At the r2SCAN level, rhombohedral BaNi2Cd in R-3m, #166 (using the BaRh2Cd cell parameters) shows an electronic DOS in a window of about ±0.2 eV centered on the Fermi energy of 0.726 states/eV per atom and an average electron speed at the Fermi level of 4.384 10⁵ m/s.